Simulation summary

compound; space group; case; theory; result
PbSr4Te5; I4/m; -; DFT-r2SCAN; highest zone-centre vibration of the computed cell 127.0 cm⁻¹
SrBaC2O6; P2_1/m; -; DFT-r2SCAN; highest zone-centre vibration of the computed cell 1517 cm⁻¹
FeCaOTe; P2_1/m; on the lattice of CaFeOSe; DFT-PBEsol; highest zone-centre vibration of the computed cell 541.2 cm⁻¹
Sc2CaSrP2O2; Pm; -; DFT-HSE06; highest zone-centre vibration of the computed cell 600.0 cm⁻¹
Cu2NaKTeSe; C2/m; -; DFT-HSE06; "highest zone-centre vibration of the computed cell 201.6 cm⁻¹; energy of mixing from KNaCu2Te2 and KNaCu2Se2 in the P-3m1 structure 9.086 meV/atom"
AgF3; R-3c; on the lattice of CuF3; DFT-PBEsol; highest zone-centre vibration of the computed cell 555.7 cm⁻¹
TlLi2NaI4; Cmmm; -; DFT-r2SCAN; highest zone-centre vibration of the computed cell 202.2 cm⁻¹
AlZnCl4; P-1; -; r2SCAN+D3(BJ); highest zone-centre vibration of the computed cell 549.6 cm⁻¹